With rev-vdW-DF2, we obtain for the reaction Cu(hfac)* → Cu* + hfac* on Cu(111) (hfac: hexafluoroacetylacetonate) a breaking Cu-O bond distance at the TS of 3.89 Å, an abs(ν_imag) at the TS, rigid slab of 21 cm⁻¹, a net adsorbate charge at the transition state from Bader analysis of -0.80 e and a zero-point energy correction to the forward activation energy of -0.03 eV.
With rev-vdW-DF2, we obtain for the reaction Cu(acac)2* → Cu(acac)* + acac* on Al-terminated θ-CuAl2(001) precovered with 2.7 C2H5 per nm² (1.83 nm² cell, acac: acetylacetonate) (remark: the saddle has no imaginary mode on a rigid slab; the surface itself rearranges) a breaking Cu-O bond distance at the TS of 3.31 Å, a net adsorbate charge at the transition state from Bader analysis of -3.27 e and a zero-point energy correction to the forward activation energy of 0.01 eV.